Calculated properties

When a (111) film of Sr2Rh (t ≈ 8 Å, outermost Sr atoms replaced with Na) is calculated with WC, the EA is 2.62 eV.

We ran SevenNet-l3i5+D3(BJ) (machine-learned potential) on Si replacing As in orthorhombic Ga7AlP6As2 (#35) (1/4 substitution) and found that its energy of substitution is 1.05 eV.

When C replacing B in tetragonal MgRh2PtB (#123) (1/8 substitution) is calculated with r2SCAN, the a is 4.089 Å, the lattice parameter c is 4.107 Å, the avg. dopant–NN distance (6 neighbors) is 2.025 Å and the change in average atomic volume is -0.234 %.

We ran optB88-vdW on trigonal Ti10Ga6N (#162) and found that its density of states within about 0.4 eV of the Fermi energy is 0.935 states/eV per atom.

We ran r2SCAN on O replacing N (site 5 of 6) in monoclinic TaMo7N8 (#8) (1/16 substitution) and found that its density of states within about 0.4 eV of the Fermi energy is 0.357 states/eV per atom.

When the (100) surface of Co3Si (Pmmn) (5.9 Å film) is calculated with r²SCAN+rVV10, the magnetic moment is 1.15 μ_B/atom.

We ran LDA on tetragonal HfTiNbMn3 (#139) and found that its density of states within about 0.4 eV of the Fermi energy is 0.985 states/eV per atom, its spin polarisation near the Fermi level is -25.93 % and its maximum spin magnetic moment on a single atom is 1.209 μ_B.

When a sheet of MnSnSe4 (P2/m) (3 layers) is calculated with r2SCAN, the magnetic moment is 0.50 μ_B/atom.

When orthorhombic CdZn2O3 (#36) is calculated with MACE-MPA-0 (machine-learned potential), the volume is 13.7 A^3/atom.

We ran r2SCAN on Al2BPAs2 (P3m1) and found that its orientationally averaged effective hole mass (harmonic average) is 0.265 m0, its GH is 51.18 GPa, its Young's modulus (Voigt–Reuss–Hill average) is 128.6 GPa, its C11 is 146.2 GPa and its C12 is 52.71 GPa.

When orthorhombic V6Cu3Ag (#38) is calculated with r2SCAN, the volume is 13.2 A^3/atom.

We ran PBEsol on a (101)-oriented tetragonal SrCu4Sn2 surface (#140) (5.6 Å thick) and found that its density of states within about 0.2 eV of the Fermi energy is 0.560 states/eV per atom.

When a neutral Te-on-Se antisite in rhombohedral Y2TeSe (#160) (28-atom supercell) is calculated with HSE06 (remark: doubtful: the average over energy may be far from the value at the Fermi level itself, and can even change the other way), the density of states within about 0.4 eV of the Fermi energy is 0.286 states/eV per atom.

We ran LDA on a neutral Al-on-As antisite in trigonal Al4AsSb3 (#156) (72-atom supercell) (remark: doubtful: the moment doesn't fit the electron count, so bands are partly filled on this k-mesh) and found that its calculated largest gap near EF is 0.246 eV and its calculated energy separation between the highest filled and lowest empty states is 0.000 eV.

When a neutral Zr-on-Ir antisite in tetragonal Zr4IrGa (#97) (vs. pure elements, 24 atoms/cell) is calculated with r2SCAN, the E_f is 2.72 eV.

We ran TM on a neutral Mg vacancy in Ca5Mg (P4/mmm) (24-atom cell, Ca-rich) (remark: doubtful: it includes the strain energy of another functional's geometry) and found that its E_f is 0.79 eV.

When a (010) film of Mn2GeO4 (about 14 Å thick) is calculated with HSE06 (remark: not the ground state; doubtful), the EA is 3.40 eV.

We ran r2SCAN on Ruddlesden–Popper Ba3Zr2O7 (remark: doubtful) and found that its orientationally averaged effective hole mass (harmonic average) is 1.485 m0.

When In replacing Al (next to 4 Al, 2 Nb and 6 Ti) in orthorhombic Ti2NbAl3 (#65) (1/18 substitution) is calculated with PBEsol+DMFT, the largest persistent d-electron local moment in the paramagnet is 0.236 μ_B and the highest instantaneous on-site magnetic moment of the d electrons is 1.725 μ_B.

When a (010)-oriented monoclinic Ba4SbBr5 surface (#12) (7.4 Å thick) is calculated with PBEsol, the EA is 2.31 eV.

We ran HISS on the (10-10) surface of Cu2Al (P-3m1) (10.7 Å film) and found that its density of states within about 0.2 eV of the Fermi energy is 0.260 states/eV per atom.

When a (100)-oriented monoclinic Ta3NbV surface (#12) (13.2 Å thick) is calculated with HSE12s, the electron work function is 3.63 eV.

When Si replacing Al (14-fold site) in tetragonal ScTiNi4Al2 (#123) (1/8 substitution) is calculated with r2SCAN, the energy of substitution is 0.04 eV.

When W substituting for Ti in Ti2ZnN (P63/mmc) (1 in 16) is calculated with r2SCAN, the energy of substitution is 2.06 eV.